Simulation summary

a 2-atom Ru cluster on bare TiN(100), lowest flat-lying form by r2SCAN+rVV10 -> smallest Ru-Ru separation within the cluster 2.50 Å, nearest-neighbor distance to a surface N atom 1.92 Å, cluster charge by Bader (QTAIM) partitioning -0.76 e, cluster-projected net spin moment, Hirshfeld scheme 2.0 μB, cluster–support adhesion energy, E_adh (gas-phase cluster fixed in the adsorbed geometry as reference, positive for binding) 5.96 eV
Ru_2 cluster on α-cristobalite SiO2(101) (4.9 NH2/nm²), lowest flat-lying form by r2SCAN+rVV10 (remark: the surface is metastable, as it has a lower form) -> smallest Ru-Ru separation within the cluster 2.25 Å, nearest-neighbor distance to a surface N atom 2.10 Å, cluster charge by Bader (QTAIM) partitioning 0.01 e, cluster-projected net spin moment, Hirshfeld scheme 3.9 μB, cluster–support adhesion energy, E_adh (gas-phase cluster fixed in the adsorbed geometry as reference, positive for binding) 2.38 eV